Compound, Symmetry, Method, Remark, Result
NbZrN, "P4/nmm, No. 129", SevenNet-l3i5 (machine-learned potential), -, elastic stiffness coefficient c44 48.44 GPa; VRH Poisson's ratio 0.256; longitudinal sound speed in the polycrystalline material 5.293 km s⁻¹; transverse acoustic velocity vT in polycrystalline form 3.030 km s⁻¹; θD from the mean sound velocity 408.4 K
TaRh2Zn, I4/mmm, PET-OMat-S (machine-learned potential), without LO-TO splitting, top zone-centre optical mode 201 cm-1